Computed values

At the HSE06 on r2SCAN geometries (VASP) level, Zr_Si at a triple Shockley stacking fault (3SSF) of type (5,3) on (0001) in SiC (silicon carbide) (P6₃mc, hexagonal) (4H, Zhdanov notation read toward the Si face, charge state 0, relative to the same defect on the bulk cubic site) (remark: not checked against measurements) shows a segregation energy E_seg (negative if favorable) in locally cubic stacking, 0.9 Å from the fault center on the anion-face side of 0.215 eV, an E_seg (hexagonal stacking, 1.6 Å from the fault midplane toward the cation face) of 0.241 eV and a site energy ΔE in a cubic stacking environment, 4.1 Å from the centre of the planar defect towards the cation-terminated face of 0.014 eV.
According to HSE, an aluminum monovacancy (V_Al) in zinc blende aluminum arsenide (lowest formation energy configuration for each q) (remark: the same atoms are lower as another defect; the spin is unsure; not checked against measurements) has a donor level (+/0) above E_v of 0.09 eV, a d(E_T − E_V)/dp, +1/0 level of -66 meV/GPa and a pressure coefficient of the (+1/0) transition level relative to the conduction band, as depth below the CBM of 45 meV/GPa.
According to HSE06 on r2SCAN geometries, an O atom (bonded to 1 In and 2 Ga; 2.99 Å from the defect) at an O vacancy (charge 0; the missing O was bonded to 1 In, 2 Ga and 1 Zn; nearest metals In at 1.2 Å, Ga at 1.7 Å, Ga at 2.3 Å, Zn at 2.6 Å and In at 3.6 Å) in amorphous InGaZnO4 (cooled at 270 K/ps) (remark: such values missed their lab check; a learned potential made the glass) has a nuclear quadrupole coupling constant C_Q of ¹⁷O of 4.95 MHz.
According to PBEsol on rescaled r2SCAN geometries (VASP), thallium replacing aluminum at the intrinsic stacking fault on the (111) plane in AlSb (aluminum antimonide) (F4̄3m, cubic) (defect charge of 0) (remark: not checked against measurements) has a segregation energy at the site closest to the fault plane (negative = bound) of -0.010 eV.
At the binary-encounter-Bethe (BEB) theory on Hartree-Fock orbitals with an ωB97M-V threshold level, gaseous GaFCl (name: chlorofluorogallium) (remark: not checked against measurements) shows an electron-impact total ionization cross section (TICS) at 70 eV of 6.58 Å², an electron-impact total ionization cross section (TICS) at 100 eV of 6.59 Å², an electron-impact total ionization cross section (TICS) at 200 eV of 5.56 Å², an electron-impact total ionization cross section (TICS) at 500 eV of 3.55 Å² and an electron-impact total ionization cross section (TICS) at 1000 eV of 2.26 Å².
According to rev-vdW-DF2//r2SCAN+rVV10, the reaction [C2H3O2]* + Ru(dmpd)2 → dmpd* + [C2H3O2]Ru(dmpd) (Ru(dmpd)2 = bis(2,4-dimethylpentadienyl)ruthenium) at a full inhibitor layer of acetic acid (bound by AcOH + OH* → C2H3O2* + H2O; 3.4 per nm²) on amorphous SiO2 with 4.1 OH per nm² (1.45 nm² cell) (remark: not checked against measurements; a higher saddle may lie on the way; from a constrained structure, not a true saddle; one patch of a glass that a learned potential made; the slab has a lower form) has an apparent activation energy relative to the separated reactants of 2.97 eV and an activation barrier from the adsorbed state of 3.65 eV.
According to ωB97M-V/SMD//B3LYP-D4, the first transition state in the aqueous cleavage of the Nb-N bond of NbO(OH)2-NHNbO(OH)2 (a cluster model of the oxidised surface of a nitride of Nb) by HCl (3 further explicit waters, etchant at 1 mol/L, its parts already together, a path on which the metal first binds the new group; at this point: Nb-Cl forms) has a Wiberg bond order (WBO) of the niobium–nitrogen bond to the leaving group of 0.56, a charge of the central Nb in Knizia's intrinsic atomic orbital scheme of 1.84 e, a net atomic charge of the leaving N from IAO population analysis of -0.96 e and a Wiberg bond order (WBO) of the forming niobium–chlorine bond of 0.14.
According to r2SCAN+rVV10, the reaction Si-O + HCl → Si-Cl + H-O of one molecule with one Si-O bond in porous low-k organosilicate glass (SiCOH) with two methyl groups per three Si atoms (simulated as Si₂₇C₁₈O₄₅H₅₄) (TS structure, for one Si–O bond (1.63 Å, Si–O–Si angle 144°) chosen for a low-lying TS, with 3 O and 1 C around the attacked Si and 2 Si around the leaving O) (remark: the glass is a bond-switching model) has a r(Si_attacked–O_leaving) of 1.93 angstrom, a Si–Cl distance (attacked atom to the molecule's Cl) of 2.34 angstrom, a distance of the transferred hydrogen atom from the molecule's chlorine atom of 2.07 angstrom and an interatomic distance between the departing O and the migrating H of 0.99 angstrom.
According to optB88-vdW on rev-vdW-DF2 geometries, an ordered monolayer of the amine C10H6F17N (R-NH2 → RNH2*, R = 1H,1H,2H,2H-perfluorodecyl) on bare anatase TiO2(101) (2.58 molecules per nm², 1 per cell) (remark: not checked against measurements) has a SAM formation energy per molecule vs the unfunctionalized surface and gas-phase precursor (negative if exothermic) of -2.50 eV.
According to r2SCAN with HSE06 band edges, an arsenic atom occupying a tantalum lattice site (As_Ta) in anosovite-type tantalum(V) nitride (8f site, 6-fold N coordination, ⟨d⟩ = 2.09 Å) (remark: a lower state may be missing; a further charge may be stable) has a minimum stable charge q_min of -2 e.
At the ωB97X-D3(BJ) level, gaseous PtBr3⁻ (singlet, anion of: platinum tribromide) shows a vibrational zero-point energy of 0.061 eV.
At the ωB97X-D3(BJ) level, gaseous GeMe3(OMe)⁺ (doublet, cation of: methoxytrimethylgermane) shows a vibrational zero-point energy of 4.082 eV.
At the rev-vdW-DF2//r2SCAN+rVV10 level, the reaction C2H5O* → C2H5* + O* at a full inhibitor layer of ethanol (bound by EtOH → C2H5O* + ½ H2; 6.7 per nm²) on clean tungsten (110) surface (slab cell with a surface area of 1.48 nm²) (remark: r2SCAN+rVV10 missed its lab check on layers' densities and losses; the products may lie far above their lowest places) shows a ΔE_rxn to the adsorbed products of -1.13 eV.
At the rev-vdW-DF2 level, BBB/Al₃Sc(111) with mixed Al/Sc termination shows an adsorbate net charge from Bader charge analysis of -3.75 e, a ΔΦ (after minus before adsorption) at one adsorbate per 1.16 nm² of 0.25 eV and a highest harmonic wavenumber of the adsorbate of 1103 1/cm.
According to ωB97M-V/SMD//B3LYP-D4, the first transition state in the aqueous cleavage of the Si-O bond of Si(NH2)(OH)2-OSiH3 (a cluster model of silicon oxynitride) by acid hydrolysis with H3O⁺ (3 further explicit waters, etchant at 1 mol/L, associative path; at this point: Si-O forms) has a Wiberg bond order (WBO) of the silicon–oxygen bond to the leaving group of 0.73, a charge of the central Si in Knizia's intrinsic atomic orbital scheme of 1.89 e, a net atomic charge of the leaving O from IAO population analysis of -1.02 e and a Wiberg bond order (WBO) of the forming silicon–oxygen bond of 0.20.
According to scalar-relativistic Hartree-Fock, the Ge–Tl pair (neutral atoms, isolated) (lowest electronic state found, unrestricted calculation) (remark: unlike r2SCAN's) has a number of unpaired electrons (n_α − n_β) at r = 0.35 Å of 3.
At the r2SCAN+rVV10 level, Ti-doped m-HfO₂ (P21/c), 18.8 cat% Ti (relaxed lattice parameters and positions (zero stress), one Hf₂₆Ti₆O₆₄ SQS, no configurational averaging) (remark: not checked against measurements) shows a bulk modulus (Voigt–Reuss–Hill average) of 182 GPa and an isotropic aggregate shear modulus, (G_V + G_R)/2 of 97 GPa.
According to r2SCAN+rVV10, polar orthorhombic (Pca21) HfO₂ with Sc on 12.5% of the cation sites and Nb on 12.5% of the cation sites (relaxed lattice parameters and positions (zero stress), one Hf₂₄Sc₄Nb₄O₆₄ SQS, no configurational averaging) has an ECN(Sc) of 6.6, a mean bond length around Sc of 2.151 angstrom, an ECN(Hf) of 6.8, a mean bond length around Hf of 2.127 angstrom, an ECN(Nb) of 6.5 and a mean bond length around Nb of 2.041 angstrom.
At the LDA level, Be-doped wurtzite Al₀.₆₇Sc₀.₃₃N with 12.5% cation substitution and compensating N vacancies on 4.17% of N sites (no applied stress, one SQS realization with cell contents Al₂₆Sc₁₆Be₆N₄₆, uniformly poled (one domain)) (remark: not checked against measurements) shows a C11 of 269 GPa, a C12 of 147 GPa, a C13 of 126 GPa, a C33 of 161 GPa and a C44 of 97 GPa.
At the ωB97M-V/SMD//B3LYP-D4 level, the aqueous cleavage of the Mo-O bond of MoO2(OH)-OMoO2OH (a cluster model of MoO3) by HBr (3 further explicit waters, etchant at 1 mol/L, its parts already together, a path on which the metal first binds the new group) (remark: this method missed its lab check; the vibrations don't confirm a saddle; the metal has fewer neighbors than in many solids, so may react far more easily than its film; the metal may hold too few waters; ωB97M-V's barriers on metals are below measured ones; forms with a further bridge, which can be much lower, were left out) shows a Gibbs free energy barrier at 25 °C (largest rise from the reactants or any preceding minimum) of 51.6 kJ mol⁻¹ and a decadic logarithm of the Eyring–Polanyi rate per bond in s⁻¹ at 25 °C with the pre-formed etchant complex at 1 mol dm⁻³ of 3.8.
At the transition-state theory on optB88-vdW//r2SCAN+rVV10 level, the reaction Ru(dmpd)2 → C14H21Ru* + H* (by C-H scission; Ru(dmpd)2 = bis(2,4-dimethylpentadienyl)ruthenium) at a full inhibitor layer of butanethiol (bound by BuSH → C4H9S* + ½ H2; 5.7 per nm²) on clean ruthenium (0001) surface (1.57 nm² supercell, gas pressure 10 Pa) (remark: not checked against measurements; a surface atom is drawn up, over an unknown barrier; from a constrained structure, not a true saddle; the final products' energy is unknown; with estimated vibrations) shows a log10 of the net rate per site in s⁻¹ at 150 °C, for this reaction in the absence of competing ones of -64.3, a log10 of the net rate per site in s⁻¹ at 250 °C, for this reaction in the absence of competing ones of -52.6 and a log10 of the net rate per site in s⁻¹ at 350 °C, for this reaction in the absence of competing ones of -44.5.
At the DD-PBE0 level, an O vacancy that has trapped two H in amorphous In–Ga–Zn oxide of composition In:Ga:Zn = 1:1:2 (mean value over the sites) (remark: a learned potential made the glass; not checked against measurements; in r2SCAN it would probably ionise first at some sites) shows a lowest E_m for one H jump from metal to metal, charge 0 of 0.94 eV, a lowest single-step barrier for H₂ formation from two metal-bound H atoms in charge state 0 of 1.30 eV and a metal-to-oxygen transfer barrier for one of two metal-bound H (lowest single hop, giving M–H and OH, charge state 0) of 1.15 eV.
At the scalar-relativistic Hartree-Fock level, the Sr–Au pair (neutral atoms, isolated) (lowest state found, E(AB) − E(A) − E(B)) (remark: not checked against measurements) shows a potential energy of interaction with the atoms 1.4 Å apart of 45.36 eV, a potential energy of interaction with the atoms 1.5 Å apart of 30.38 eV, a potential energy of interaction with the atoms 1.6 Å apart of 20.44 eV, a potential energy of interaction with the atoms 1.8 Å apart of 9.314 eV, a potential energy of interaction with the atoms 2 Å apart of 4.008 eV and a potential energy of interaction with the atoms 2.2 Å apart of 1.293 eV.
At the PBE0-D3(BJ)/SMD//B3LYP-D4 with no outer waters level, the reaction between neutral NH₂OH and the [Ag(H₂O)₅]⁺ cation in water that yields [Ag(NH₂OH)(H₂O)₃]⁺ and releases 2 H₂O (ligand, in any protonation state: hydroxylamine) (remark: the same calculation in ωB97M-V/SMD missed its lab check; the method's mean absolute error on like measurements is 8.8 log units; a structure keeps a stray imaginary mode) shows a log10 K_assoc at T = 25 °C of 6.2.